DFT results

r2SCAN+rVV10 gives wurtzite-structure AlN with 8.33% of its cation sites occupied by Y ((0001)-oriented film at -1% biaxial strain, single Al44Y4N48 special quasirandom structure, monodomain) a clamped-ion term e33^(0) of -0.52 C/m², an ion-relaxation contribution to e33 of 2.03 C/m² and a clamped-ion component C33 of the elastic tensor of 454 GPa.
PBE0-D3(BJ)//ωB97X-D3(BJ) gives the gas-phase oxidative addition RuCl4 + H2 → RuH2Cl4 (remark: the same calculation in ωB97M-V missed its lab check on transition metals' reaction enthalpies; a ground state's spin is unsure; a structure keeps a stray imaginary mode; spin-contaminated; a species has a lower, rearranged form; the bond is only partly broken in the product) an enthalpy change from reactants to products at 298 K of 77.1 kJ mol⁻¹.
DFT (r2SCAN) gives the polar Pca2₁ phase of HfO2 with 12.5 cat.% Ga and 12.5 cat.% Ta (zero stress, one Hf24Ga4Ta4O64 special quasirandom structure (SQS)) (remark: not checked against measurements; the polar phase is strongly distorted; uncertain, as one strain is very soft) a bulk modulus (Voigt–Reuss–Hill average) of 85 GPa and a shear modulus (Voigt–Reuss–Hill average) of 63 GPa.
DD-PBE0 on HSE06 geometries gives an interstitial B atom in α-quartz silicon dioxide (+2 charge state, S = 1/2, symmetry close to C1) (remark: this charge is never the stable one) a combined contribution of all boron atoms to the net spin magnetisation of 0.74 electrons, a combined contribution of all oxygen atoms to the net spin magnetisation of 0.24 electrons and a combined contribution of all silicon atoms to the net spin magnetisation of 0.03 electrons.
ωB97M-V//ωB97X-D3(BJ) predicts that gaseous NbBr4 (name: niobium tetrabromide) (remark: not checked against measurements; unsure, as CCSD(T) disagrees) has an IE_v of 7.86 eV.
DFT (r2SCAN) predicts that gallium(III) arsenide in F-43m (uniaxial strain ε_zz, z ⊥ (111), ε_xx = ε_yy = ε_xy = 0) (remark: past the first instability in r2SCAN) has an in-plane normal stress along [1-10] at maximum stress (tension positive) of 2.02 GPa, a normal stress along the in-plane direction transverse to [1-10] at the highest stress (tensile positive, compressive negative) of 2.02 GPa, a shortest interatomic distance d(Ga–As) at the highest stress for pairs that were neighbours before straining of 2.5 Å and a longest Ga-As distance at maximum stress among pairs that are neighbours in the undeformed lattice of 2.83 Å.
rev-vdW-DF2 gives RhF4 adsorbed on the Al/Rh-terminated RhAl(110) surface (remark: this method missed its lab check on binding energies) a ΔG of adsorption at 200 °C and a pressure of 10 Pa, harmonic adsorbate model of -5.09 eV, a ΔG of adsorption at 300 °C and a pressure of 10 Pa, harmonic adsorbate model of -4.80 eV and a ΔG of adsorption at 400 °C and a pressure of 10 Pa, harmonic adsorbate model of -4.52 eV.
DFT (r2SCAN) gives an In atom (bonded to 6 O; 3.49 Å from the defect) at an O vacancy (charge +2; the missing O was bonded to 1 Ga and 3 Zn; nearest metals Zn at 2.2 Å, Zn at 2.4 Å, Ga at 2.7 Å, Zn at 2.9 Å and In at 3.5 Å) in amorphous phase of In-Ga-Zn-O with 1:2:1 cation stoichiometry (remark: such values missed their lab check, which had only other elements; a learned potential made the glass) an indium-115 quadrupolar coupling C_Q of -98 MHz and a quadrupole asymmetry parameter η of 0.89.